First-principles data

TeO₃(213̄1) surface [#167] by HSE06, as a correction to r2SCAN => EA (HSE06) 5.51 eV, HSE06 ionisation potential (IP) 8.53 eV
TiZrPb₂O₆(110) surface [#107] by HSE06, as a correction to r2SCAN => EA (HSE06) 2.06 eV, ionisation energy (IE) of the most stable crystal face calculated with HSE06 5.46 eV
Ag₂Te₄O₁₁(001) surface [#2] by HSE06, as a correction to r2SCAN => EA (HSE06) 3.71 eV, HSE06 ionisation potential (IP) 6.61 eV
Ba3W2O9 [R-3c], (01-12) surface by HSE06, as a correction to r2SCAN => EA (HSE06) 1.97 eV, HSE06 ionisation potential (IP) 7.10 eV
Zr₃Ca₂O₈(100) surface [#12] by HSE06, as a correction to r2SCAN => EA (HSE06) -0.05 eV, HSE06 ionisation potential (IP) 5.35 eV
M-YTaO4 [C2/c], (010) surface by HSE06, as a correction to r2SCAN => EA (HSE06) 2.90 eV, HSE06 ionisation potential (IP) 8.61 eV
YLiRb₂F₆(111) surface [#225] by HSE06, as a correction to r2SCAN (remark: about 1.4 eV more on a face of like energy) => EA (HSE06) -0.67 eV, ionisation energy (IE) of the most stable crystal face calculated with HSE06 8.68 eV
calcium ferrite-type In₂SrO₄(001) surface by HSE06, as a correction to r2SCAN => EA (HSE06) 3.14 eV, ionisation energy (IE) of the most stable crystal face calculated with HSE06 6.65 eV
TaBO₄(101) surface [#141] by HSE06, as a correction to r2SCAN => EA (HSE06) 2.95 eV, HSE06 ionisation potential (IP) 8.21 eV
Nb₂Li₆O₇(001) surface [#2] by HSE06, as a correction to r2SCAN => EA (HSE06) 0.85 eV, ionisation energy (IE) of the most stable crystal face calculated with HSE06 2.17 eV
beta-Sr₂SiO₄(001) surface by HSE06, as a correction to r2SCAN (remark: about 1.2 eV more on a face of like energy) => EA (HSE06) -1.13 eV, ionisation energy (IE) of the most stable crystal face calculated with HSE06 5.18 eV
perovskite LuLaO₃(100) surface by HSE06, as a correction to r2SCAN => EA (HSE06) 0.13 eV, HSE06 ionisation potential (IP) 6.46 eV
MgNi4O8 [R-3m], (0001) surface by HSE06, as a correction to r2SCAN+U => EA (HSE06) 3.36 eV, HSE06 ionisation potential (IP) 5.30 eV
La₂OSe₂(011) surface [#14] by HSE06, as a correction to r2SCAN => EA (HSE06) 2.35 eV, ionisation energy (IE) of the most stable crystal face calculated with HSE06 5.33 eV
Mo₄Sm₂SrO₁₆(001) surface [#15] by HSE06, as a correction to r2SCAN (remark: 4f levels left out) => EA (HSE06) 2.69 eV, ionisation energy (IE) of the most stable crystal face calculated with HSE06 7.61 eV
spinel ZnIn2O4 [Fd-3m], (100) surface by HSE06, as a correction to r2SCAN => EA (HSE06) 4.01 eV, HSE06 ionisation potential (IP) 6.96 eV
CuCsO(110) surface [#63] by HSE06, as a correction to r2SCAN => EA (HSE06) 0.11 eV, ionisation energy (IE) of the most stable crystal face calculated with HSE06 2.51 eV
γ-Ca₂SiO₄(100) surface by HSE06, as a correction to r2SCAN => EA (HSE06) -0.42 eV, HSE06 ionisation potential (IP) 5.51 eV
YWO4Br [P-1], (010) surface by HSE06, as a correction to r2SCAN (remark: about 0.5 eV less on a face of like energy) => EA (HSE06) 3.30 eV, ionisation energy (IE) of the most stable crystal face calculated with HSE06 7.16 eV
Al₄La₂O₉(201) surface [#55] by HSE06, as a correction to r2SCAN (remark: the crystal distorts in a learned potential) => EA (HSE06) 1.70 eV, ionisation energy (IE) of the most stable crystal face calculated with HSE06 7.03 eV
In6WO12 [R-3], (0001) surface by HSE06, as a correction to r2SCAN => EA (HSE06) 4.33 eV, HSE06 ionisation potential (IP) 8.04 eV
YLiF₄(112) surface [#88] by HSE06, as a correction to r2SCAN (remark: about 0.5 eV more on a face of like energy) => EA (HSE06) 0.33 eV, ionisation energy (IE) of the most stable crystal face calculated with HSE06 10.61 eV
SrBiO3 [P21/c], (010) surface by HSE06, as a correction to r2SCAN (remark: about 0.4 eV less on a face of like energy) => EA (HSE06) 3.98 eV, HSE06 ionisation potential (IP) 5.18 eV
NiTeO3 [Pnma], (001) surface by HSE06, as a correction to r2SCAN+U => EA (HSE06) 2.38 eV, HSE06 ionisation potential (IP) 6.19 eV
2H-CuYO₂(101̄0) surface by HSE06, as a correction to r2SCAN => EA (HSE06) 1.81 eV, ionisation energy (IE) of the most stable crystal face calculated with HSE06 5.76 eV
LiGaO2 [Pna21], (010) surface by HSE06, as a correction to r2SCAN => EA (HSE06) 2.85 eV, ionisation energy (IE) of the most stable crystal face calculated with HSE06 7.94 eV
Mn₂Ca₃O₇(100) surface [#36] by HSE06, as a correction to r2SCAN => EA (HSE06) 2.36 eV, HSE06 ionisation potential (IP) 5.05 eV
CaCrO4 [I41/amd], (100) surface by HSE06, as a correction to r2SCAN => EA (HSE06) 4.79 eV, HSE06 ionisation potential (IP) 8.64 eV
scheelite VGdO₄(001) surface by HSE06, as a correction to r2SCAN => EA (HSE06) 3.76 eV, HSE06 ionisation potential (IP) 8.23 eV
Y₂O₄(111̄) surface [#12] by HSE06, as a correction to r2SCAN => EA (HSE06) 0.87 eV, HSE06 ionisation potential (IP) 6.67 eV